{"formula": "amorphous InZnO_x (In/Zn = 1/2)", "case": "Zn atom (bonded to 4 O at 1.93 to 2.10 Å), defect-free, quenched sample 6", "xc": "HSE06 on r2SCAN geometries", "remark": "such values missed their lab check; a learned potential made the glass; the sign means little, as η is near 1", "QCC C_Q for Zn-67 [MHz]": 17.2}
{"formula": "amorphous In-Ga-Zn-O (In:Ga:Zn = 3:1:1)", "case": "Zn atom (bonded to 4 O; 2.34 Å from the defect) at interstitial H (charge -1; as a hydroxyl; nearest metals In at 2.3 Å, Zn at 2.3 Å, Zn at 2.6 Å, In at 2.7 Å and In at 2.8 Å)", "xc": "r²SCAN", "remark": "such values missed their lab check; a learned potential made the glass; it may ionize in a larger cell; metals trap two of the electrons, and in HSE06 such forms are almost never as stable as charge +1", "QCC C_Q for Zn-67 [MHz]": -14.9, "electric-field-gradient (EFG) asymmetry η": 0.72}
{"formula": "amorphous GaZnO_x (Ga/Zn = 1/5)", "case": "Zn atom (bonded to 4 O; 3.86 Å from the defect) at an O vacancy holding one H (charge +1; as H on metal; the missing O was bonded to 4 Zn; nearest metals Zn at 1.6 Å, Zn at 2.0 Å, Zn at 2.1 Å, Zn at 2.9 Å and Zn at 3.5 Å)", "xc": "HSE06 on r2SCAN geometries", "remark": "such values missed their lab check; a learned potential made the glass", "QCC C_Q for Zn-67 [MHz]": 20.3}
{"formula": "amorphous In-Ga-Zn-O (In:Ga:Zn = 1:3:6)", "case": "Zn atom (bonded to 4 O; 3.68 Å from the defect) (the higher in coupling of 2 such) at an O vacancy with one H 4.2 Å away (charge -1; as H on metal; the missing O was bonded to 1 Ga and 3 Zn; the metals nearest to the vacant site are Zn at 1.4 Å, Zn at 1.4 Å, Zn at 1.6 Å, Zn at 3.4 Å and Zn at 3.4 Å)", "xc": "LAK on r2SCAN geometries", "remark": "such values missed their lab check; a learned potential made the glass; metals trap two of the electrons, and in HSE06 such forms are almost never as stable as charge +1", "QCC C_Q for Zn-67 [MHz]": 33.7}
{"formula": "amorphous GaZnO_x (Ga/Zn = 1/2)", "case": "Zn atom (neighbours O at 1.90, 1.95, 2.01 and 2.11 Å; nearest metal Zn at 3.18 Å; 3.47 Å from the defect) at interstitial H (charge +1; as a hydroxyl; nearest metals Ga at 2.5 Å, Zn at 2.5 Å, Zn at 2.8 Å, Ga at 3.0 Å and Zn at 3.3 Å)", "xc": "r²SCAN", "remark": "such values missed their lab check; a learned potential made the glass; includes a lasting rearrangement of the glass", "QCC C_Q for Zn-67 [MHz]": -21.5, "electric-field-gradient (EFG) asymmetry η": 0.66}
{"formula": "amorphous Ga-Zn oxide (Ga:Zn = 1:1)", "case": "Zn atom (bonded to 4 O; 3.73 Å from the defect) at an O vacancy holding one H (charge -1; as H on metal; the missing O was bonded to 2 Ga and 2 Zn; nearest metals Ga at 1.1 Å, Ga at 1.7 Å, Zn at 2.3 Å, Zn at 2.4 Å and Zn at 3.5 Å)", "xc": "HSE06 on r2SCAN geometries", "remark": "such values missed their lab check; a learned potential made the glass; metals trap two of the electrons", "QCC C_Q for Zn-67 [MHz]": -15.4}
{"formula": "amorphous InZnO_x (In/Zn = 1/5)", "case": "Zn atom (bonded to 3 O; to 4 O without the defect; 3.09 Å from the defect) at interstitial H (charge -1; as H on metal; nearest metals Zn at 1.6 Å, Zn at 1.9 Å, Zn at 2.1 Å, Zn at 3.0 Å and Zn at 3.1 Å)", "xc": "r²SCAN", "remark": "such values missed their lab check; a learned potential made the glass; usually not the lowest form at this charge", "QCC C_Q for Zn-67 [MHz]": 54.2, "electric-field-gradient (EFG) asymmetry η": 0.25}
{"formula": "amorphous In-Ga-Zn oxide (In:Ga:Zn = 5:1:3)", "case": "Zn atom (bonded to 3 O and 1 H; to 4 O without the defect; 1.73 Å from the defect) at an O vacancy holding two H (charge 0; as two H on metals; the missing O was bonded to 2 In and 2 Zn; nearest metals In at 2.1 Å, Zn at 2.3 Å, In at 2.4 Å, Zn at 2.6 Å and Zn at 3.7 Å)", "xc": "LAK on r2SCAN geometries", "remark": "such values missed their lab check; a learned potential made the glass", "QCC C_Q for Zn-67 [MHz]": -36.3}